First-principles data

Q: What does r²SCAN give for the (010) surface plane of CN in Pnnm (d_slab = 10.6 Å) (remark: doubtful)?
A: The E_vac − E_F is 4.33 eV.

Task: estimate the r²SCAN result for the (110) surface of Pd8Si2P in C2/m (11.6 Å film).
Answer: E_vac − E_F 4.49 eV

Task: estimate the r²SCAN result for the (11-20) surface of Ba2NiP in R3m (8.2 Å film).
Answer: E_vac − E_F 2.21 eV

Q: What does HSE06 give for a (100) film of SrCu2As2 (about 11 Å thick (on the ordered crystal's own axes), with Ag for the outermost Cu)?
A: The E_vac − E_F is 4.02 eV.

Q: What does HSE06 give for the (010) surface plane of Co2FeB in Pnma (d_slab = 6.5 Å) (remark: doubtful)?
A: The E_vac − E_F is 4.02 eV.

Q: What does LDA give for the (110) surface of CuIn3 in P21/m (7.1 Å film)?
A: The E_vac − E_F is 4.16 eV.

Task: estimate the WC result for the (110) surface plane of PdMoTa2 in P4/mmm (d_slab = 11.4 Å).
Answer: E_vac − E_F 4.66 eV

Q: What does mBEEF give for the (110) surface plane of MgBa5 in C2/m (d_slab = 8.3 Å)?
A: The E_vac − E_F is 2.34 eV.

Q: What does r2SCAN+rVV10 give for the (100) surface of TiNb4 in C2/m (6.7 Å film)?
A: The E_vac − E_F is 3.69 eV.

Task: estimate the PBEsol result for the (10-10) surface of ScRu3Sn2 in P-3m1 (7.8 Å film).
Answer: E_vac − E_F 4.09 eV

Q: What does PBEsol+D3(BJ) give for a (100)-oriented film of Mg3Si2 (approx. thickness 8 Å, Li instead of the outermost Mg)?
A: The E_vac − E_F is 3.67 eV.

Q: What does PBEsol give for a (110)-oriented film of Ag3Y2Ba (≈8-Å-thick layer with the outermost Ba substituted by Sr, indices in the ordered crystal's lattice basis)?
A: The E_vac − E_F is 3.04 eV.